DFT results

Q: What does GGA-PBEsol give for K₂RbCsS₂ (P4mm)?
A: The hole mass (harmonic mean over directions) is 1.615 m_e, the shear modulus (Hill average) is 6.88 GPa, the Young's modulus (Hill average) is 18.35 GPa, the elastic constant C11 is 31.01 GPa and the elastic constant C12 is 6.10 GPa.

Task: estimate the GGA-PBEsol result for Sr₂NF (strontium nitride fluoride) (R3̄m) (remark: doubtful).
Answer: hole mass (harmonic mean over directions) 2.702 m_e

Task: estimate the MVS result for TiCd₂O₄ (C2/m) (remark: doubtful).
Answer: hole mass (harmonic mean over directions) 2.302 m_e

Q: What does GGA-PBEsol give for Zn₂LiNaRb₂O₄ (Cm) (remark: doubtful)?
A: The hole mass (harmonic mean over directions) is 1.250 m_e.